Calculated properties

* NH3 on the (0001) face of low-quartz SiO2 bearing 9.7 geminal silanol groups per nm², molecular adsorption, coverage 0.70 nm⁻²: rev-vdW-DF2//r2SCAN+rVV10 (remark: the same calculation in r2SCAN+rVV10 missed its lab check) adsorption energy (negative if bound) -0.58 eV
* SiMe3(NMe2) adsorbed on Si(111), with one H on each top Si atom, molecular adsorption, coverage 0.87 nm⁻²: HSE06-D3//r2SCAN+rVV10 (remark: not checked against measurements) adsorption energy (negative if bound) -0.51 eV